Simulation summary

r2SCAN+SOC run on Y₃IrAl₃SnGe (space group P6̄, hexagonal) finished: density of states within about 0.2 eV of the Fermi level = 0.254 states/eV per atom
DFT-LDA run on Ni₇Pd₂ (space group P3̄1m, trigonal) finished: density of states within about 0.2 eV of the Fermi level = 1.729 states/eV per atom, spin polarisation near the Fermi level = -79.06 %, largest spin moment on one atom = 0.675 μB
BLYP+SOC run on Sc5Co4In (space group P4/mmm) (remark: doubtful) finished: density of states within about 0.2 eV of the Fermi level = 0.481 states/eV per atom
HISS run on MnCoIn (space group I4mm) finished: density of states within about 0.2 eV of the Fermi level = 0.332 states/eV per atom, spin polarisation near the Fermi level = -41.08 %, largest spin moment on one atom = 4.004 μB
DFT (r2SCAN) run on Sn₃Pb₂Si₃ (space group P3m1, trigonal), cell parameters taken from Sn₃Ge₂Si₃ finished: density of states within about 0.2 eV of the Fermi level = 0.113 states/eV per atom
DFT (r2SCAN) run on Ca₃Y (space group Cmmm, orthorhombic), at 4 GPa finished: density of states within about 0.2 eV of the Fermi level = 1.474 states/eV per atom, mean Fermi velocity = 1.892 10⁵ m/s
hybrid DFT (HSE06) run on Ag₃Sn₅ (space group Pmmm, orthorhombic) (remark: doubtful) finished: density of states within about 0.2 eV of the Fermi level = 0.264 states/eV per atom
DFT (PBEsol) run on LiSc₄Ir₂ (space group R3̄m, rhombohedral) finished: density of states within about 0.2 eV of the Fermi level = 0.880 states/eV per atom, shear modulus (Hill average) = 29.57 GPa, Young's modulus (Hill average) = 81.20 GPa, elastic constant C11 = 142.1 GPa, elastic constant C12 = 85.88 GPa, elastic constant C13 = 91.05 GPa
r2SCAN+rVV10+SOC run on La₂AgAuSn₄ (space group Amm2, orthorhombic), cell parameters taken from La₂AgAuGa₄ finished: density of states within about 0.2 eV of the Fermi level = 0.408 states/eV per atom
DFT-LDA run on tantalum disulfide (space group R3̄m, rhombohedral) finished: density of states within about 0.2 eV of the Fermi level = 0.535 states/eV per atom, mean Fermi velocity = 4.984 10⁵ m/s
BEEF-vdW run on Ni3Tl2SeS (space group R3m) finished: density of states within about 0.2 eV of the Fermi level = 0.879 states/eV per atom
OFR2 run on WCuAl (space group Imma) finished: density of states within about 0.2 eV of the Fermi level = 0.308 states/eV per atom
DFT (r2SCAN) run on Hf₄B₃C (space group Pm3̄m, cubic) finished: density of states within about 0.2 eV of the Fermi level = 0.448 states/eV per atom
DFT (PBEsol) run on FeS (space group P-6m2) (remark: not the ground state) finished: density of states within about 0.2 eV of the Fermi level = 0.909 states/eV per atom, mean Fermi velocity = 3.161 10⁵ m/s, spin polarisation near the Fermi level = -11.26 %, shear modulus (Hill average) = 51.96 GPa, Young's modulus (Hill average) = 133.7 GPa, elastic constant C11 = 181.7 GPa
r2SCAN+SOC run on Ti₃Mo₂Al (space group P4/mmm, tetragonal) finished: density of states within about 0.2 eV of the Fermi level = 0.957 states/eV per atom
DFT (PBEsol) run on Ta₃Mo₂CN₄ (space group P3m1, trigonal) finished: density of states within about 0.2 eV of the Fermi level = 0.232 states/eV per atom, shear modulus (Hill average) = 235.2 GPa, Young's modulus (Hill average) = 580.1 GPa, elastic constant C11 = 662.4 GPa, elastic constant C12 = 195.9 GPa, elastic constant C13 = 184.3 GPa